[r²SCAN] VPd₃ (Pm3̄m, no. 221), vanadium-site Y (Y_V), 1 out of 8: mean density of states in a window of roughly ±0.4 eV centred on EF = 0.800 states/eV per atom, spin polarization near the Fermi level = 54.84 %, net μ_spin per cell = 10.54 Bohr magnetons, largest local magnetic moment (spin contribution) = 1.812 Bohr magnetons
[r²SCAN] Sr₂Pt₄AlSi₃ (C222, no. 21): mean density of states in a window of roughly ±0.4 eV centred on EF = 0.504 states/eV per atom
[MS-B86bl] cobalt (Co) (Fm3̄m, no. 225), Sb on a lattice site (Sb_Co), 1 out of 27: mean density of states in a window of roughly ±0.4 eV centred on EF = 0.732 states/eV per atom, spin polarization near the Fermi level = -57.57 %, net μ_spin per cell = 44.65 Bohr magnetons, largest local magnetic moment (spin contribution) = 1.814 Bohr magnetons
[r2SCAN+D3(BJ)] Mg₂Pt₃Al (Cmmm, no. 65), Mg-site Cu (Cu_Mg) (site 3 of 3), 1 out of 12: mean density of states in a window of roughly ±0.4 eV centred on EF = 0.207 states/eV per atom
[MS0] Ba₃Ir₄In₄ (I4̄2m, no. 121), neutral Ir on the In site (Ir_In), simulation box of 33 atoms: mean density of states in a window of roughly ±0.4 eV centred on EF = 0.656 states/eV per atom
[r²SCAN] MgZr2Pt2 (P4/mbm): mean density of states in a window of roughly ±0.4 eV centred on EF = 0.615 states/eV per atom
[r²SCAN] Zr₈C₃N₄ (C2/m, no. 12): mean density of states in a window of roughly ±0.4 eV centred on EF = 0.250 states/eV per atom
[PBEsol+D3(BJ)] U₃Pt₃Sn₄ (I4̄3d, no. 220) (remark: not the ground state): mean density of states in a window of roughly ±0.4 eV centred on EF = 1.973 states/eV per atom, spin polarization near the Fermi level = 44.29 %, largest local magnetic moment (spin contribution) = 0.861 Bohr magnetons